Computed values

DFT-PBEsol gives HfGeSi₄N₈ (Pm) (remark: doubtful: the cell and its end members may not have kept one structure) a GeSi₂N₄–HfSi₂N₄ mixing energy (Pm endmembers as reference) of 17.61 meV per atom.